{"formula": "cubic NiAl (nickel monoaluminide)", "sg": "Pm-3m", "case": "decohesion at a (110) layer of aluminum atoms substituting for nickel, 2.16 Al per nm² (1 per 4 primitive surface cells), neutral cell, cut between atomic planes 2.02 Å apart, Ni and Al outermost on both faces", "xc": "r2SCAN+rVV10 on r2SCAN geometries", "remark": "not checked against measurements", "change in rigid work of separation per Al atom relative to the pure crystal [eV]": -0.92, "peak cohesive stress in unrelaxed cleavage, approximated by the stress at r2SCAN's peak-stress opening [GPa]": 27.6, "relative change in peak traction compared with the pure crystal, estimated at the r2SCAN peak opening [%]": -5.0}